DFT results

HfAuAl in F-43m (+1% biaxial strain in the (001) plane) was studied in DD-r2SCANH, where its computed band gap equals 0.92 eV.

Within DFT-r2SCAN, tetragonal ordered In0.4Al0.6P in I-4m2, No. 119 (pressurized to 3 GPa) is found to have a V/N of 21.7 Å^3/atom.